r²SCAN+rVV10 run on free-standing Hf0.5Zr0.5O2 slab (parent phase: non-polar orthorhombic Pbcn, orientation: (100), cation layers: 5), bare slab with cations ordered in alternating Hf and Zr planes, Miller indices for a 4.9 × 5.7 × 5.2 Å cell (remark: not checked against measurements) finished: out-of-plane distance between metal-ion layers 1 and 2, numbered from each free surface and averaged over the two = 2.452 angstrom, out-of-plane distance between metal-ion layers 2 and 3, numbered from each free surface and averaged over the two = 2.481 angstrom
r²SCAN+rVV10 run on freestanding (110)-oriented monoclinic ZrO2 (P21/c) thin film with a thickness of 3 cation layers, unpassivated (remark: not checked against measurements) finished: cation sublattice layer spacing L1–L2 (L1 at the face with the higher vacuum level E_vac) = 1.459 angstrom, cation sublattice layer spacing L2–L3 (L1 at the face with the higher vacuum level E_vac) = 2.001 angstrom
r²SCAN+rVV10 run on isolated slab with 6 metal-atom layers built from bulk ferroelectric Pca21 HfO2 in the (011) orientation, c-axis polarization, per 37 Å² cell: 1 extra OH⁻ on the positive side, 1 extra H⁺ on the negative side (remark: not checked against measurements) finished: cation interlayer distance d_1,2, counted from the positive polar face = 1.378 angstrom, cation interlayer distance d_2,3, counted from the positive polar face = 1.979 angstrom, cation interlayer distance d_3,4, counted from the positive polar face = 1.707 angstrom, cation interlayer distance d_4,5, counted from the positive polar face = 1.884 angstrom, cation interlayer distance d_5,6, counted from the positive polar face = 1.592 angstrom